Simulation summary

crystal; case; functional; remark; imaginary wavenumber of the unstable mode along the path with the membrane kept stationary [1/cm]
O2/graphene (one molecule, free-standing sheet, one C6 ring missing, 6 rim C replaced by N); transition-state structure for through-plane transport; r2SCAN+rVV10; within the noise; 34
one HF molecule on free-standing pristine hexagonal bilayer SiO2; at the transition state for passing through; r2SCAN+rVV10; within the noise; 89